Calculated properties

compound & space group & functional & remark & lattice constant a [Å] & lattice constant c [Å] & density [g/cm³] & mean distance to the nearest neighbour [Å] & shortest distance between two atoms [Å] \\
\hline
IrLi4O4 & I4/m, #87 & hybrid DFT (HSE06) & not the ground state & 7.296 & 3.547 & 4.996 & 1.918 & 1.900 \\